{"formula": "MgB2Si2", "sg": "No. 58", "case": "N_Si, dopant: N, 12.5%", "xc": "revPBE", "density of states within about 0.4 eV of the Fermi level [states/eV per atom]": 0.296}
{"formula": "InGaS2", "sg": "No. 164", "case": "atomically thin sheet, 1-layer-thick film", "xc": "PBEsol+D3", "mean electron mass [electron masses]": 0.21}
{"formula": "LiPd2Sb (110)", "sg": "No. 225", "case": "6.8-Å-thick slab", "xc": "PBE", "density of states within about 0.2 eV of the Fermi level [states/eV per atom]": 0.373}
{"formula": "Ag3Pt", "sg": "Pm-3m", "xc": "r2SCAN", "remark": "doubtful: it includes the strain energy of another functional's geometry", "energy of formation [eV per atom]": -0.02}
{"formula": "In3Ga3As5Sb", "sg": "No. 156", "case": "Te_As (site 1 of 5), 1 out of 20", "xc": "r2SCAN", "lattice constant a [Å]": 4.253, "lattice constant c [Å]": 20.80, "mean distance from the doped site to its 4 nearest neighbours [Å]": 2.807, "change in volume per atom [%]": 1.724}
{"formula": "HfZr2TiSi4", "sg": "No. 6", "case": "Nb_Zr (site 1 of 2), dopant: Nb, 12.5%", "xc": "PW91", "density of states within about 0.4 eV of the Fermi level [states/eV per atom]": 0.358}
{"formula": "CoCu2", "case": "(0001) film, about 13 Å thick ({111} on the underlying cubic axes), with Au for the outermost Cu", "xc": "rVV10", "work function [eV]": 5.30}
{"formula": "HgMg3S2Se2", "sg": "P3m1", "case": "(11-20) surface, 4.1 Å film", "xc": "LDA", "ionization potential [eV]": 6.03}
{"formula": "trigonal Te", "sg": "P3221", "case": "(0001) surface, 17.9 Å film", "xc": "PBEsol", "work function [eV]": 4.76, "measured": "Te (hexagonal, P3121): work function 4.95 eV"}
{"formula": "MnRh", "case": "film, in (110) orientation,, ca. 8 Å thick, outermost manganese exchanged for rhenium", "xc": "revPBE", "net moment [μB per atom]": 0.72}
{"formula": "L12 Ag3Au (111)", "sg": "No. 221", "case": "9.4-Å-thick slab", "xc": "PBEsol", "surface energy [J/m²]": 0.98}
{"formula": "Al4AsSb3", "sg": "No. 160", "xc": "PET-OMAD-S (machine-learned potential)", "volume [Å³ per atom]": 27.5}
{"formula": "BiSbTe3", "sg": "R3m", "case": "sheet, 2 layers", "xc": "PBE+D3(BJ)", "remark": "doubtful", "electron affinity [eV]": 4.38}
{"formula": "Sc5InN6", "sg": "C2/m", "xc": "PBE", "bulk modulus [GPa]": 191}
{"formula": "YOCl (101)", "sg": "No. 129", "case": "9.9-Å-thick slab", "xc": "HSE06@PBE", "calculated band gap [eV]": 5.87}
{"formula": "Cr2ICl2Br3", "case": "atomically thin sheet", "xc": "MS2", "electron affinity [eV]": 4.33}